Formula; Space group; System; Functional; Remark; Formation energy at the VBM for charge state +1 [eV]; Formation energy at the VBM for charge state -1 [eV]
Ag3Sn2Ge3P6; I-43m; Se on P's site, in the growth that favours it most; r2SCAN with HSE06 band edges; further charges may be stable; 0.99; 1.87